Calculated properties

beta-Si3N4 (space group P63/m), N on Si's site, charge -2, spin 1/2, about C1 symmetry, nucleus: Si with 4 N at 1.72 to 1.78 Å, 2.6 Å from the atom with the most spin by DD-PBE0 on HSE06 geometries (remark: the isotropic part lacks core polarization) -> ²⁹Si isotropic hyperfine coupling constant 4.24 MHz, A_dip(²⁹Si) (A∥ = A_iso + 2A_dip) -0.77 MHz
4H-SiC, Co substituting for Si (CoSi), 4H polytype, charge -1, spin 2, on the hexagonal site of Si, about Cs symmetry, nucleus: Si with 4 C at 1.84 to 1.90 Å, 3.08 Å from the atom with the most spin by DD-PBE0 on HSE06 geometries (remark: the ground state is unsure; the isotropic part lacks core polarization) -> ²⁹Si isotropic hyperfine coupling constant -3.03 MHz, A_dip(²⁹Si) (A∥ = A_iso + 2A_dip) -0.76 MHz
Si, pair made of an interstitial F atom and an interstitial O atom (F_i–O_i), charge 0, spin 1/2, about Cs symmetry, nucleus: Si with 3 Si at 2.31 to 2.33 Å and 1 F at 2.40 Å, with the most spin by r2SCAN on HSE06 geometries (remark: this charge is never the stable one; the isotropic part lacks core polarization) -> ²⁹Si isotropic hyperfine coupling constant -163 MHz, A_dip(²⁹Si) (A∥ = A_iso + 2A_dip) -42.9 MHz
α-quartz SiO2 (space group #154), vanadium substituting for Si, charge 0, spin 1/2, about C2 symmetry, nucleus: Si with 4 O at 1.61 to 1.62 Å, 3.18 Å from the atom with the most spin, mean of 2 alike by HSE06 hybrid DFT (remark: the isotropic part lacks core polarization) -> ²⁹Si isotropic hyperfine coupling constant -2.33 MHz, A_dip(²⁹Si) (A∥ = A_iso + 2A_dip) -0.76 MHz